## tetragonal strontium tungstate
G0W0 with the Bethe-Salpeter equation (from r²SCAN) results
computed E_g^opt (G0W0+BSE): 5.19 eV
lowest direct excitonic transition energy from G₀W₀ and the Bethe–Salpeter equation: 5.19 eV
computed exciton binding energy E_b accounted for in the optical band gap: 1.87 eV

## K2Sn2S5 (C2/c)
G0W0 with the Bethe-Salpeter equation (from r²SCAN) results
remark: estimated for the indirect exciton, with the direct one at 2.60 eV
computed E_g^opt (G0W0+BSE): 2.38 eV
experimental value: band gap 2.36 eV (monoclinic)